When Sr replacing Zr (Sr_Zr) in ZrSiO4 (space group #141) is calculated with r2SCAN meta-GGA, the unpaired electrons (charge 0) is 0.0, the unpaired electrons (charge -1) is 1 and the unpaired electrons (charge -2) is 0.0.
We ran RPBE//r²SCAN+rVV10 on the reaction AlCH3(g) + NH2* → NH(AlH(CH3))* (insertion in a surface bond) at a surface In atom on InN(0001) surface with spectator H adatoms away from the reaction site (H adatoms at 0.75 per surface atom, one of them on an adjacent In, 1.30 nm² cell) (remark: not checked against measurements; the surface rearranged as it relaxed) and found that its reaction energy (from the separated reactants to the product) is -2.25 eV.
When the gas-phase dissociation Zr(SiMe3)(OMe)3 → Zr(OMe)3 + SiMe3 is calculated with r²SCAN-D4//ωB97X-D3(BJ) (remark: not checked against measurements), the bond dissociation energy at 0 K is 2.32 eV.
When the surface reaction Ir(acac)2(ads) + H(ads) → Ir(acac)(ads) + Hacac(ads) on Ir(211) (Hacac: acetylacetone (enol), acac: acetylacetonate) is calculated with optB88-vdW//rev-vdW-DF2 (remark: the same calculation in rev-vdW-DF2 missed its lab check; the saddle is only one stage's, and another may be higher; the barrier may be far too high, as the path may not begin at the reactant's lowest pose; DFT didn't follow the whole path), the activation barrier from the separately adsorbed reactants is 1.61 eV.
When the band of the antisymmetric C-H stretch of CH3 bonded to C (one mode per cell) at the reacting site before the step Et* + H* → C2H6 (earlier: C2H6 dissociates at a bond to H) on pristine Mo(110) (1.1 nm² per periodic cell) is calculated with rev-vdW-DF2, the mean length of the stretching bonds is 1.100 Å.
We ran HSE06 hybrid DFT on the La-Y pair (La_Al–Y_Al) in α-Al2O3 (space group #167) (charge +2, spin 1, about C1 symmetry, nucleus: O with 2 Al at 1.88 to 1.95 Å, 1 O at 2.14 Å, 1 La at 2.22 Å and 1 Y at 2.26 Å, 6.04 Å from the atom with the most spin) and found that its isotropic ¹⁷O hyperfine coupling a is -37.7 MHz, its axial ¹⁷O hyperfine coupling b (A∥ = a + 2b) is -33.3 MHz, its quadrupole coupling eQVzz/h of ¹⁷O is -6.33 MHz, its field-gradient asymmetry η is 0.59, its net spin on the atom (in its Voronoi cell) is 0.397 electrons and its net s spin on the atom (in its PAW sphere) is 0.012 electrons.
When an O atom (of a hydroxyl; neighbours Ga at 1.89 Å (which has 4 O), In at 2.35 Å (6 O), Zn at 2.38 Å (5 O); H at 0.970 Å; 0.97 Å from the defect) at interstitial H (charge +1; as a hydroxyl; nearest metals Ga at 2.4 Å, In at 2.7 Å, Ga at 3.0 Å, Zn at 3.1 Å and Ga at 3.4 Å) in amorphous In-Ga-Zn oxide (In:Ga:Zn = 1:4:1) is calculated with r²SCAN ΔSCF (remark: a learned potential made the glass; without the cell's charged background, about 0.2 eV higher per unit of positive charge), the core-level O 1s binding-energy shift (relative to its element's mean in the defect-free film) is 1.36 eV.
We ran r²SCAN on HSE06 geometries on the C-Nb pair (C_O–Nb_Hf) in monoclinic HfO2 (space group #14) (charge +2, spin 1/2, on the O site with 3 Hf at a mean 2.08 Å, about C1 symmetry, nucleus: Hf with 7 O at 2.04 to 2.29 Å, 3.06 Å from the atom with the most spin) and found that its net spin on the atom (in its Voronoi cell) is 0.006 electrons.
We ran HSE06 hybrid DFT on the O-S pair (O_N–S_N) in 2H-AlN (charge +1, spin 1/2, about C1 symmetry, nucleus: Al with 2 N at 1.86 to 1.87 Å, 1 O at 1.97 Å and 1 S at 2.28 Å, with the most spin) (remark: this charge is never the stable one; the isotropic part lacks core polarization) and found that its principal ²⁷Al hyperfine value (smallest in size) is 381 MHz, its principal ²⁷Al hyperfine value (middle in size) is 382 MHz and its principal ²⁷Al hyperfine value (largest in size) is 473 MHz.
We ran PBEsol (partly with r²SCAN force constants) + T-matrix on Cl on O's site in MgO (space group Fm-3m) (charge +1) (remark: not checked against measurements; the defect's scattering is probably a little low; a charged defect's resonance can depend on the cell's size) and found that its lowest resonant phonon-scattering frequency (sharp or broad, from the scattering phase shifts) is 6.9 THz.
We ran r²SCAN with a full core hole on an O atom (neighbours Zn at 1.83 Å (which has 3 O), Ga at 1.84 Å (4 O), In at 2.15 Å (6 O); 3.07 Å from the defect) at an O vacancy (charge +2; the missing O was bonded to 1 Ga and 3 Zn; nearest metals Ga at 2.3 Å, Zn at 2.6 Å, Zn at 3.1 Å, Zn at 3.5 Å and Ga at 3.6 Å) in amorphous InGaZnO4 of low density (5.53 g/cm³) (1 eV broadening, energy scale calibrated to ZnO's measured peak) (remark: not checked against measurements; a learned potential made the glass) and found that its peak cross-section of the O K-edge absorption (1st of 2 peaks) is 0.97 Mb and its peak cross-section of the O K-edge absorption (2nd of 2 peaks) is 0.94 Mb.
We ran transition-state theory on r²SCAN+rVV10 on Ru/Rh(2 ML)/Cu(111) (single adatom, pseudomorphic film) (remark: not checked against measurements; a lower site may have been missed; the adatom is metastable, as it's lower once it enters or rearranges the surface; a lower route may have been missed; the adatom is partly embedded, or the surface buckles under it; probably depends on the cell's size; functionals disagree on its spin; the slab's magnetism may be an artefact; the added element's arrangement is assumed; the prefactor is assumed, and may be tenfold off) and found that its rate per path of hopping in the easiest direction (25 °C) is 9.5e+07 s⁻¹, its rate per path of hopping in the easiest direction (100 °C) is 1.1e+09 s⁻¹, its rate per path of hopping in the easiest direction (250 °C) is 2e+10 s⁻¹ and its rate per path of hopping in the easiest direction (400 °C) is 1e+11 s⁻¹.
When a Zn atom (bonded to 3 O; to 4 O without the defect; 3.60 Å from the defect) at an O vacancy (charge +2; the missing O was bonded to 5 Zn; nearest metals Zn at 2.3 Å, Zn at 2.3 Å, Zn at 2.4 Å, Zn at 2.6 Å and Zn at 2.7 Å) in amorphous Ga-Zn oxide (Ga:Zn = 1:5) is calculated with LAK on r²SCAN geometries (remark: such values missed their lab check; a learned potential made the glass; includes a lasting rearrangement of the glass), the quadrupole coupling C_Q of ⁶⁷Zn is 53.1 MHz.
We ran LAK on r²SCAN geometries on an In atom (bonded to 5 O; 3.61 Å from the defect) at interstitial H (charge +1; as a hydroxyl; nearest metals Ga at 2.4 Å, Zn at 2.4 Å, Zn at 2.7 Å, In at 3.0 Å and In at 3.2 Å) in In-Ga-Zn oxide (amorphous, 3:1:1 metal atomic ratio) (remark: such values missed their lab check, which had only other elements; a learned potential made the glass) and found that its quadrupole coupling C_Q of ¹¹⁵In is -323 MHz.
We ran binary-encounter-Bethe (BEB) theory on G0W0 levels//ωB97X-D3(BJ) on gaseous Al(tBu)2 (name: bis(tert-butyl)aluminium) (remark: not checked against measurements) and found that its total electron-impact ionization cross section at 50 eV is 27.1 Å², its total electron-impact ionization cross section at 70 eV is 28.1 Å², its total electron-impact ionization cross section at 100 eV is 26.8 Å², its total electron-impact ionization cross section at 200 eV is 20.6 Å², its total electron-impact ionization cross section at 500 eV is 11.8 Å² and its total electron-impact ionization cross section at 1000 eV is 7.08 Å².
When sliding parallel WSi2N4 bilayer, from AbBcBbA BcCaCcB to AbBcBbA CaAbAaC stacking (-2% equibiaxial strain, bottom-up stacking notation, uppercase anions) is calculated with r²SCAN+rVV10 (remark: not checked against measurements), the peak interlayer shear stress is 480 MPa, the 2D elastic constant C11 of one layer is 676.5 N/m and the 2D elastic constant C12 of one layer is 209.9 N/m.
When the Ga-F pair (Ga_Zr–F_i) in monoclinic ZrO2 (space group #14) (charge-state-specific ground-state geometry) is calculated with HSE06 hybrid DFT (remark: not checked against measurements), the relaxation volume (charge -2, Fermi level at the valence band top) is -2.9 Å³, the relaxation volume (charge -2, Fermi level at the conduction band bottom) is -1.7 Å³, the slope of the formation energy with tensile biaxial strain in the (001) plane (charge -2, Fermi level at the valence band top) is 54 meV/% and the slope of the formation energy with tensile strain under uniaxial stress along [100] (charge -2, Fermi level at the valence band top) is 61 meV/%.
When the reactant complex of the gas-phase protolysis Mo((CH3)3CN)2Cl2 + CH3OH → Mo((CH3)3CN)2(CH3O)Cl + HCl (S = 0) is calculated with ωB97X-D3(BJ), the H-Cl distance (bond that the reaction forms) is 2.39 Å and the H-Cl Mayer bond order (bond that the reaction forms) is 0.04.
When adsorbed Si3H8 reacting with adsorbed I to give adsorbed SiH3SiH2SiH2 plus adsorbed HI on the Si-terminated (110) surface of Mo3Si precovered with 5.9 I per nm² (slab cell with a surface area of 1.35 nm²) is calculated with harmonic transition-state theory on rev-vdW-DF2 (remark: this method missed its lab check on clean surfaces' barriers; it may split as it lands; the layer rearranges into a higher form than its reference, and a lower one may exist), the log10 of the forward rate constant in s⁻¹ (200 °C, per site at unit coverages) is -8.9, the log10 of the forward rate constant in s⁻¹ (300 °C, per site at unit coverages) is -5.4 and the log10 of the forward rate constant in s⁻¹ (400 °C, per site at unit coverages) is -3.0.
We ran PBEsol on r²SCAN geometries on vacancy-assisted Cd migration in ScAl (space group #221) (Al sublattice, paired with V_Al, rich limits at the elemental references or the onset of spontaneous vacancy formation, other compounds not considered) (remark: the same calculation in r2SCAN missed its lab check; the whole cell distorts, so it may depend on the cell's size; an upper bound; diffusion in real samples may be far faster) and found that its activation energy of diffusion with equilibrium vacancies (Sc-rich) is 3.19 eV and its activation energy of diffusion with equilibrium vacancies (Al-rich) is 4.12 eV.
When the 13 non-hydroxyl O atoms (those within 4 Å of the defect) at interstitial H (charge +1; as a hydroxyl; nearest metals Ga at 2.4 Å, Ga at 2.5 Å, Zn at 2.8 Å, In at 3.4 Å and Zn at 3.5 Å) in amorphous In-Ga-Zn oxide (In:Ga:Zn = 1:3:6) is calculated with r2SCAN meta-GGA (remark: not checked against measurements; a learned potential made the glass; without the cell's charged background, about 0.2 eV higher per unit of positive charge), the mean initial-state O 1s binding-energy shift (relative to the same atoms without the defect) is 0.18 eV.
We ran rev-vdW-DF2 on the reaction Al(CH3CH(CH2)CH3)3* → Al(CH3CH(CH2)CH3)2* + CH3CH(CH2)CH3* on Al/Ni-terminated NiAl(110) precovered with 3.0 (EtCp) per nm² (slab cell with a surface area of 1.64 nm²) (remark: this method missed its lab check on clean surfaces' barriers; only an estimate, as no saddle converged) and found that its activation barrier from the adsorbed reactant is 2.81 eV and its energy of the transition state relative to the gas-phase reactant is 1.94 eV.
We ran HSE06-D3//r²SCAN+rVV10 on F2/fluorinated rutile-TiO2(110) (F_t 5.2 nm⁻², F_br 5.2 nm⁻²) (coverage 0.87 per nm², reacted: split into 2 × F (on Ti), 1 F-F bond opened) (remark: not checked against measurements; depends on the slab's thickness; the surface is metastable, as it has a lower form; other products may be lower) and found that its reactive adsorption energy from the gas (negative if exothermic) is 0.51 eV.
We ran G0W0@r²SCAN + r²SCAN relaxation energies on Ru at an interstitial site (Ru_i) in MgZnO2 (space group #26) (ordered alloy) (remark: a lower state may be missing; less sure for a partly filled d or f shell; an unsure finite-size correction; the host's gap may be too narrow; not converged with the cell's size; not checked against measurements) and found that its transition level above valence band (+3/+2) is 1.69 eV.